DFT results

DFT (PBEsol) predicts that Mg₅In₆Al [Immm] has a density of states within about 0.4 eV of the Fermi level of 0.402 states/eV per atom.
HSE06 hybrid DFT predicts that a Sb-on-Sn substitution (site 3 of 3) in AuCuSn₂ [P1̄] (1 in 12) has a density of states within about 0.4 eV of the Fermi level of 0.325 states/eV per atom.
DFT (PBEsol) gives a neutral Al-on-Nb antisite (next to 1 Al, 3 Nb and 12 V) in Nb3V8Al [P3m1] (36-atom cell) a density of states within about 0.4 eV of the Fermi level of 1.165 states/eV per atom.
DFT (PBEsol) predicts that ScZrTi₂P₂ [I4mm] has a density of states within about 0.4 eV of the Fermi level of 0.714 states/eV per atom.
HSE06 hybrid DFT gives Ta substituting for Hf (site 2 of 2) in TiHf2NbO8 [Pmm2] (1 in 4) a density of states within about 0.4 eV of the Fermi level of 0.075 states/eV per atom.
DFT-LDA predicts that YSi₃ [I4/mmm] has a density of states within about 0.4 eV of the Fermi level of 0.381 states/eV per atom.
HISS predicts that body-centered cubic Au (remark: doubtful) has a density of states within about 0.4 eV of the Fermi level of 0.259 states/eV per atom.
r2SCAN meta-GGA predicts that a neutral C interstitial in Fe₂CoNi₃ [Cmmm] (36-atom cell) has a density of states within about 0.4 eV of the Fermi level of 0.567 states/eV per atom, a spin polarisation near the Fermi level of -51.25 %, a net spin moment of the cell of 56.78 μB and a largest spin moment on one atom of 3.065 μB.
DFT-LDA gives a neutral W monovacancy in CoNiW₂P₄ [P3̄m1] (32-atom cell) a density of states within about 0.4 eV of the Fermi level of 0.364 states/eV per atom.
DFT (PBEsol) predicts that rutile-type RuO₂ has a density of states within about 0.4 eV of the Fermi level of 0.684 states/eV per atom.
optB88-vdW predicts that a neutral Zr-on-Ta antisite (site 1 of 3) in ZrTa₅Mo₆ [C2/m] (24-atom cell) has a density of states within about 0.4 eV of the Fermi level of 0.966 states/eV per atom.
mTASK predicts that a Te-on-Ni substitution (site 2 of 2) in La₄Ni₃O₈ [I4/mmm] (1 in 6) has a density of states within about 0.4 eV of the Fermi level of 0.133 states/eV per atom, a spin polarisation near the Fermi level of -22.76 %, a net spin moment of the cell of 4.027 μB and a largest spin moment on one atom of 0.937 μB.
DFT (PBEsol) gives a neutral Ge-on-In antisite (5-fold site) in In₃GeO₆ [Cmc2₁] (40-atom cell) a density of states within about 0.4 eV of the Fermi level of 0.086 states/eV per atom.
HSE06+D3(BJ) predicts that a neutral Nb-on-vanadium antisite in VNbO₄ [P6̄m2] (24-atom cell) has a density of states within about 0.4 eV of the Fermi level of 0.154 states/eV per atom, a spin polarisation near the Fermi level of -34.41 %, a net spin moment of the cell of 7.827 μB and a largest spin moment on one atom of 1.122 μB.
HSE03+SOC predicts that NbW₄S₁₀ [Cm] has a density of states within about 0.4 eV of the Fermi level of 0.177 states/eV per atom.
HSE06 hybrid DFT predicts that Pt₃In [C2/m] has a density of states within about 0.4 eV of the Fermi level of 0.418 states/eV per atom.
DFT (PBEsol) gives NiAu4Cu3 [Pmmm] a density of states within about 0.4 eV of the Fermi level of 0.490 states/eV per atom.
DFT (PBEsol) predicts that Pb substituting for Zr (14-fold site) in Zr3AlN [Cmcm] (16.7% Pb) has a density of states within about 0.4 eV of the Fermi level of 0.611 states/eV per atom.
HSE06 hybrid DFT gives an In-on-Ge substitution in L12 Ni₃Ge [Pm3̄m] (1 in 8) a density of states within about 0.4 eV of the Fermi level of 0.517 states/eV per atom.
HSE12 predicts that Ca₂Pt₂Ge [Fdd2] has a density of states within about 0.4 eV of the Fermi level of 0.269 states/eV per atom.
DFT (PBEsol) gives Y4Zr4BiSb3 [Amm2] a density of states within about 0.4 eV of the Fermi level of 0.889 states/eV per atom and an energy of mixing from YZrSb and YZrBi in the I4/mmm structure of 1.231 meV/atom.
rev-vdW-DF2 predicts that SrRhGa3 [I4mm] has a density of states within about 0.4 eV of the Fermi level of 0.505 states/eV per atom.
r2SCAN meta-GGA predicts that a Cr-on-vanadium substitution in VPt₂S₆ [P3̄m1] (1 in 4) has a density of states within about 0.4 eV of the Fermi level of 0.269 states/eV per atom, a spin polarisation near the Fermi level of 65.59 %, a net spin moment of the cell of 5.562 μB and a largest spin moment on one atom of 2.827 μB.
HSE06 hybrid DFT predicts that Co₂NiCuAl₄ [Amm2] has a density of states within about 0.4 eV of the Fermi level of 0.249 states/eV per atom.